Calculated properties

Crystal  Functional  Hirshfeld charge q(Al) in the first product [e]  r_Cl–H (new bond in product 2) [angstrom]  Mayer bond order of the second product's new chlorine–hydrogen bond  Hirshfeld charge of the chlorine atom in the second product [e]
gas-phase abstraction process Al(CH3CH(CH3)O)(CH3)2 + Cl → Al(CH3CH(CH2)O)(CH3)2 + HCl  ωB97X-D3(BJ)  0.60  1.28  0.99  -0.13